First-principles data

Q: What does r2SCAN+rVV10 give for thiophene adsorbed on α-quartz SiO2(0001) with 9.7 geminal silanols per nm² (coverage 0.70 per nm², intact)?
A: The surface deformation energy is 0.02 eV, the adsorbate deformation energy is 0.00 eV, the interaction energy between the deformed adsorbate and the deformed surface is -0.40 eV and the E_ads,nl (nonlocal dispersion part of the adsorption energy) is -0.23 eV.

Task: estimate the r2SCAN+rVV10 result for adsorbed GaCl₃ on unpassivated Si(100) with a p(2×2) buckled-dimer reconstruction (coverage 0.85 per nm², intact) (remark: partly dissociated, with a bond stretched by over 18%; at best metastable, as a reacted form is lower in r2SCAN+rVV10).
Answer: surface deformation energy 1.03 eV, adsorbate deformation energy 3.09 eV, interaction energy between the deformed adsorbate and the deformed surface -6.73 eV, E_ads,nl (nonlocal dispersion part of the adsorption energy) -0.33 eV, change in zero-point vibrational energy on adsorption 0.01 eV and largest harmonic wavenumber of the adsorbed species 443 cm⁻¹